Calculated properties

- Ag3Cd in P63/mmc, neutral Ag(Cd) center, 24-atom supercell: DFT (r2SCAN) average nearest-neighbor outward relaxation at the defect site -0.015 Å, largest displacement of a host atom 0.016 Å
- In7P5As2 in P1, neutral V(In) center (site 2 of 4), 28-atom supercell: DFT (PBEsol) average nearest-neighbor outward relaxation at the defect site -0.394 Å, largest displacement of a host atom 0.550 Å
- CuPt-ordered InGaP2 in R3m, neutral Ga vacancy, 28-atom cell: DFT (r2SCAN) average nearest-neighbor outward relaxation at the defect site -0.668 Å, largest displacement of a host atom 2.249 Å
- BaRuNiAs2 in I-4m2, neutral Ru vacancy, 25-atom cell: DFT (r2SCAN) average nearest-neighbor outward relaxation at the defect site -0.166 Å, largest displacement of a host atom 0.175 Å
- CdHgAsI in R3m, neutral I-on-Hg antisite, 28-atom cell: DFT (PBE) average nearest-neighbor outward relaxation at the defect site 0.481 Å, largest displacement of a host atom 0.527 Å
- SnPtSSe3 in P3m1, neutral V(Sn) center, 24-atom supercell: PBE+D3(BJ) average nearest-neighbor outward relaxation at the defect site -0.006 Å, largest displacement of a host atom 0.143 Å
- 2H-SiC in P63mc, neutral Si-on-C antisite, under +1.5% of biaxial strain in the (0001) plane, 36-atom cell: DFT (PBE) average nearest-neighbor outward relaxation at the defect site 0.251 Å, largest displacement of a host atom 0.263 Å
- MgCdSe2 in I-42d, neutral Cd-on-Mg antisite, 32-atom cell: DFT (PBEsol) average nearest-neighbor outward relaxation at the defect site 0.059 Å, largest displacement of a host atom 0.060 Å
- TiNb2Mo2N5 in P3m1, neutral Nb vacancy (site 1 of 2), 40-atom cell: DFT (PBE) average nearest-neighbor outward relaxation at the defect site 0.085 Å, largest displacement of a host atom 0.323 Å
- Pb3ZrTi2O9 in Cmm2, neutral V(O) center (next to 1 Ti), 30-atom supercell: DFT (PBE) average nearest-neighbor outward relaxation at the defect site 0.127 Å, largest displacement of a host atom 0.356 Å
- Ta4GeC3 in P-43m, neutral V(Ta) center, 64-atom supercell: DFT (r2SCAN) average nearest-neighbor outward relaxation at the defect site 0.195 Å, largest displacement of a host atom 0.363 Å
- Fe7Co6Ni in P2/m, neutral Co(Fe) center (site 2 of 4), 28-atom supercell: DFT (PBE) average nearest-neighbor outward relaxation at the defect site 0.033 Å, largest displacement of a host atom 0.129 Å
- Cd3SSe2 in P-3m1, neutral V(S) center, 24-atom supercell: DFT (PBEsol) average nearest-neighbor outward relaxation at the defect site 0.079 Å, largest displacement of a host atom 0.094 Å
- Mg2TiGeO6 in R3, neutral Ge(Mg) center (site 1 of 2), 40-atom supercell: DFT (PBE) average nearest-neighbor outward relaxation at the defect site 0.092 Å, largest displacement of a host atom 0.122 Å
- Sn2GeSTe2 in P3m1, neutral V(Sn) center (3-fold site), 24-atom supercell: DFT (PBE) average nearest-neighbor outward relaxation at the defect site 0.305 Å, largest displacement of a host atom 0.363 Å
- Al4HfZrC5 in R3m, neutral C vacancy (site 3 of 5), 33-atom cell: DFT (PBEsol) average nearest-neighbor outward relaxation at the defect site 0.113 Å, largest displacement of a host atom 0.120 Å
- MgCu2 in Fd-3m, neutral Mg-on-Cu antisite, 24-atom cell: DFT (r2SCAN) average nearest-neighbor outward relaxation at the defect site 0.045 Å, largest displacement of a host atom 0.078 Å
- ordered TiPtSi0.5Ge0.5 in P-4m2, neutral Pt(Ti) center (site 1 of 2), 24-atom supercell: DFT-LDA average nearest-neighbor outward relaxation at the defect site 0.074 Å, largest displacement of a host atom 0.113 Å
- ordered Hf0.25Ti0.75O2 in P-4m2, neutral Hf(Ti) center (site 2 of 2), 48-atom supercell: DFT (PBE) average nearest-neighbor outward relaxation at the defect site 0.081 Å, largest displacement of a host atom 0.104 Å
- Ti6Ni7Ga16 in Fm-3m, neutral V(Ni) center (site 1 of 2), 29-atom supercell: DFT (PBEsol) average nearest-neighbor outward relaxation at the defect site -0.125 Å, largest displacement of a host atom 0.215 Å
- Ti6CN5 in P-1, neutral N vacancy (site 3 of 3), 24-atom cell: DFT (r2SCAN) average nearest-neighbor outward relaxation at the defect site 0.062 Å, largest displacement of a host atom 0.067 Å
- L10 AuCu, neutral Au(Cu) center, 32-atom supercell: DFT (PBE) average nearest-neighbor outward relaxation at the defect site 0.046 Å, largest displacement of a host atom 0.076 Å
- ordered Sn0.5Si0.5O2 in P21, neutral V(O) center (site 2 of 4), 24-atom supercell: DFT (r2SCAN) (remark: doubtful: the result may have an error that comes from the set-up or the analysis) average nearest-neighbor outward relaxation at the defect site -0.178 Å
- hexagonal CdTe, neutral Cd(Te) center, 36-atom supercell: DFT (PBE) average nearest-neighbor outward relaxation at the defect site 0.145 Å, largest displacement of a host atom 0.534 Å